First-principles data

## SrGeN2 (P21/c)
HSE results
theoretical band-gap energy: 3.94 eV

## chalcopyrite silver aluminum selenide
GW (G0W0@r2SCAN) results
theoretical band-gap energy: 2.60 eV
lab value: band gap = 2.55 eV (chalcopyrite)

## Re7B3 (P63mc)
r²SCAN results
theoretical band-gap energy: 0.00 eV
lab value: band gap = 0 eV (a metal, no gap)

## CaLaAsSe (R3m, no. 160)
HSE results
theoretical band-gap energy: 1.29 eV

## Cd2(HF2)(PF6)F2 (P-1, no. 2)
HSE results
theoretical band-gap energy: 6.32 eV

## CsHoMnCl6 (P312, no. 149)
HSE results
remark: 4f levels left out
theoretical band-gap energy: 5.51 eV

## KAuH2Cl8 (P-1, no. 2)
r2SCAN+rVV10 results
theoretical band-gap energy: 1.86 eV

## Ga2TeSeS (Cc, no. 9)
HSE results
theoretical band-gap energy: 2.30 eV